Calculated properties

Crystal	Space group	Theory	Remark	Net moment [μB/atom]
CeAl2	Fd-3m, No. 227	HSE06+D3	in its own antiferromagnetic order	0.0